First-principles data

According to HSE06 ΔSCF, an O atom (bonded to 1 H at 0.99 Å and 2 Al at 1.86 to 1.87 Å; bonded to the added H; 1.3 Å into the amorphous Al2O3 from the interface at the N face (000-1) of GaN) at interstitial H (charge +1; 2.1 Å into the amorphous Al2O3 from the interface at the N face (000-1) of GaN) in a stack of GaN(0001)–Al$_{2}$O$_{3}$ interface structure (remark: atoms' shifts narrowly missed their lab check; one small model of the interface; the glass has partly ordered; includes a wider rearrangement of the stack) has a core-level O 1s binding-energy shift (relative to the same atom without the defect) of 2.08 eV. According to LAK on r2SCAN geometries, a Ga atom (bonded to 4 O; 2.87 Å from the defect) at interstitial H (charge -1; as H on metal; nearest metals Ga at 1.6 Å, Zn at 2.2 Å, Zn at 2.8 Å, Ga at 2.9 Å and Ga at 3.0 Å) in amorphous Ga-Zn oxide (Ga:Zn = 5:1) (remark: such values missed their lab check; a learned potential made the glass; usually not the lowest form at this charge) has a quadrupole coupling C_Q of ⁷¹Ga of 25.0 MHz. According to HSE06-D3(BJ)//r2SCAN+rVV10 with a CCSD(T) cluster correction, the reaction Si-O-H* + SiCl4 → Si-O-SiCl3* + HCl (next cycle's ligand exchange; following O-H* + SiCl4 → O-SiCl3* + HCl and then O-SiCl3* + H2O → O-SiCl2(OH)* + HCl and then O-SiCl2(OH)* + H2O → O-SiCl(OH)2* + HCl and then O-SiCl(OH)2* + H2O → O-Si(OH)3* + HCl; the grafted Si is bonded to one O of the surface) on (101) face of α-cristobalite (SiO$_{2}$) bearing 4.9 single silanols (≡Si–OH) per square nanometre (1.63 nm² surface cell) (remark: not checked against measurements) has an adsorption energy before reaction (negative if bound) of -0.50 eV, a reaction energy (from the separated reactants to the separated products) of -0.33 eV, a reaction energy (from the separated reactants to the adsorbed products, before desorption) of -0.67 eV and a desorption energy of the gaseous product of 0.34 eV. At the optB88-vdW//rev-vdW-DF2 level, the reaction SiCl4* → SiCl3* + Cl* on Ni/Si-terminated NiSi(111) precovered with 1.9 (Cp) per nm² (1.54 nm² cell) (remark: the same calculation in rev-vdW-DF2 missed its lab check on clean surfaces' barriers; the saddle is mainly another motion than the bond's breaking) shows an activation barrier from the adsorbed reactant of 0.49 eV and an energy of the transition state relative to the gas-phase reactant of -0.22 eV.